First-principles data

Within HSE06, Sn on Zn's site near the interface of amorphous Al2O3 on amorphous InGaZn4O7 (0.3 Å into the amorphous Al2O3 from interface 2, at a site bonded to 3 O) (remark: one site in one model; this method missed its lab check) is found to have a (+2/0) charge transition level above the VBM of amorphous InGaZn4O7 of 1.89 eV, an energy from the +2/0 transition level up to the amorphous InGaZn4O7 CBM of 0.58 eV, a (+2/0) charge transition level above the VBM of amorphous Al2O3 of 1.98 eV and an energy from the +2/0 transition level up to the amorphous Al2O3 CBM of 3.46 eV.